{"compound": "Si27C18O45H54 supercell representing low-k OSG (SiCOH) with 2 terminal methyls per 3 Si", "system": "reaction Si-CH3 + H2O → Si-OH + CH4 of one molecule with one Si-CH3 bond, at one 1.83 Å bond picked for a low transition state, with the attacked Si bonded to 3 O and 1 C, and the leaving C to 3 H and 1 Si at angles of 111°, 111° and 111° to the bond", "method": "r²SCAN on r²SCAN+rVV10 geometries", "remark": "not checked against measurements; the glass is a bond-switching model", "pre-reactive complex energy relative to the separated reactants (free molecule and empty glass) [eV]": -0.22}